| crystal | space group | system | measured | functional | remark | result |
|---|---|---|---|---|---|---|
| TiGeO4 | I41/amd | - | - | TM | doubtful | directionally averaged hole effective mass (harmonic mean) 1.387 m_e |
| ordered Mg0.5Cd0.5Se | I-42d | - | - | rSCAN | - | directionally averaged hole effective mass (harmonic mean) 0.420 m_e |
| zinc-blende GeC | F-43m | - | - | TASK | - | directionally averaged hole effective mass (harmonic mean) 0.309 m_e |
| CdSiP2 | I-42d | - | hole mass 0.7 m_e (chalcopyrite) | hybrid DFT (HSE06) | - | directionally averaged hole effective mass (harmonic mean) 0.304 m_e |
| Si2Ge2N4SO | Cm | 1/1 superlattice | - | DFT (PBEsol) | - | directionally averaged hole effective mass (harmonic mean) 2.034 m_e |
| MoWP2Br2 | P3m1 | - | - | mTASK | doubtful: the gap is so narrow that the bands may be inverted | directionally averaged hole effective mass (harmonic mean) 1.853 m_e |
| ZnMgC | P4/mmm | 2/2 superlattice | - | DFT (PBEsol) | - | directionally averaged hole effective mass (harmonic mean) 0.240 m_e; Hill shear modulus 80.36 GPa; Young's modulus E in the Hill approximation 196.8 GPa; median optical transition energy 4.149 eV; Poisson's ratio νH in the Hill approximation 0.225; longitudinal wave speed cL in a polycrystal 6.994 km s⁻¹ |
| ordered Si0.5Ge0.5S2 | I-4 | 1/1 superlattice | - | DFT (r2SCAN) | - | directionally averaged hole effective mass (harmonic mean) 1.214 m_e; Hill shear modulus 19.01 GPa; Young's modulus E in the Hill approximation 46.30 GPa; Poisson's ratio νH in the Hill approximation 0.217; longitudinal wave speed cL in a polycrystal 4.390 km s⁻¹; polycrystalline transverse sound velocity 2.638 km s⁻¹ |
| ScSeF | P4/nmm | - | - | DFT (LDA) | - | directionally averaged hole effective mass (harmonic mean) 0.438 m_e |
| PbSnO2 | Pmn21 | 2/2 superlattice | - | rev-vdW-DF2 | - | directionally averaged hole effective mass (harmonic mean) 1.455 m_e |
| KHSO3 | P-1 | - | - | DFT (r2SCAN) | doubtful | directionally averaged hole effective mass (harmonic mean) 4.437 m_e |
| Rb2Pb2AsBi | P3m1 | - | - | DFT (r2SCAN) | - | directionally averaged hole effective mass (harmonic mean) 0.234 m_e; median optical transition energy 2.453 eV |
| AgCuO3 | P2 | 2/2 superlattice | - | DFT (r2SCAN) | doubtful | directionally averaged hole effective mass (harmonic mean) 3.943 m_e |
| NbTaY2O8 | I-4 | 1/1 superlattice | - | mBEEF | - | directionally averaged hole effective mass (harmonic mean) 2.189 m_e; median optical transition energy 8.912 eV |
| AuKRbP | Ama2 | - | - | PBEsol+D3(BJ) | doubtful | directionally averaged hole effective mass (harmonic mean) 1.493 m_e |
| PbCdSTe | R3m | - | - | DFT (LDA) | - | directionally averaged hole effective mass (harmonic mean) 0.434 m_e |
| KRbBr2F2 | Cmme | 2 + 2 superlattice | - | DFT (r2SCAN) | doubtful | directionally averaged hole effective mass (harmonic mean) 2.022 m_e |
| MgPbSeTe | P63mc | - | - | DFT (PBEsol) | - | directionally averaged hole effective mass (harmonic mean) 0.585 m_e |
| Cs2KCu3AsP | R3m | - | - | DFT (PBEsol) | - | directionally averaged hole effective mass (harmonic mean) 1.296 m_e |
| AlCoBe4 | F-43m | - | - | mBJ | - | directionally averaged hole effective mass (harmonic mean) 0.315 m_e; median optical transition energy 2.165 eV |
| LuScH2Br4 | P-6m2 | 1 + 1 superlattice | - | MS0 | - | directionally averaged hole effective mass (harmonic mean) 1.528 m_e |
| 2H-GaP | - | - | GaP (zincblende, F-43m): hole mass 0.5 m_e (300 K) | DFT (PBEsol) | - | directionally averaged hole effective mass (harmonic mean) 0.258 m_e |
| CrWMn2O8 | C2/m | 2 + 2 superlattice | - | DFT (r2SCAN) | doubtful | directionally averaged hole effective mass (harmonic mean) 1.476 m_e |
| ordered Mg0.5Cd0.5At2 | I-4 | 1/1 superlattice | - | hybrid DFT (HSE06) | - | directionally averaged hole effective mass (harmonic mean) 0.742 m_e |
| InCl | Fm-3m | - | - | HISS | - | directionally averaged hole effective mass (harmonic mean) 0.342 m_e |
| NbSeSH | R3m | 1/1 superlattice | - | rVV10 | - | directionally averaged hole effective mass (harmonic mean) 1.053 m_e; Hill shear modulus 33.68 GPa; Young's modulus E in the Hill approximation 84.21 GPa; elastic stiffness c11 198.4 GPa; elastic stiffness c12 60.88 GPa; elastic stiffness c13 13.47 GPa |
| CsSrSb | P4/nmm | - | - | hybrid DFT (HSE06) | - | directionally averaged hole effective mass (harmonic mean) 1.038 m_e |
| tetragonal TiBaO3 | P4mm | - | - | MS-PBEl | doubtful | directionally averaged hole effective mass (harmonic mean) 1.227 m_e |
| wurtzite MgS | - | - | - | BLYP+U | - | directionally averaged hole effective mass (harmonic mean) 0.783 m_e; Hill shear modulus 22.17 GPa; Young's modulus E in the Hill approximation 58.21 GPa; elastic stiffness c11 84.10 GPa; elastic stiffness c12 40.49 GPa; elastic stiffness c13 33.31 GPa |
| Cu2Na2BrClI2 | P3m1 | 1/1 superlattice | - | r2SCAN+D4 | - | directionally averaged hole effective mass (harmonic mean) 0.802 m_e |
| Sn2Mg2SbPAs2 | P1 | 2/2 superlattice | - | DFT (r2SCAN) | - | directionally averaged hole effective mass (harmonic mean) 0.193 m_e |
| Sn2GaAlBa2H2 | P3m1 | 1/1 superlattice | - | DFT (PBEsol) | doubtful: two programs disagree under PBEsol | directionally averaged hole effective mass (harmonic mean) 0.339 m_e |